DFT results

Task: estimate the r2SCAN result for S at the [1-10]-tilt Σ3 (111) symmetric grain boundary in bcc Mo (at interstitial sites, 1.45 atoms nm⁻² of solute).
Answer: shortest S-Mo distance 2.23 Å, Bader charge of the S solute -1.18 e and expansion normal to the boundary, relative to the clean one 0.19 Å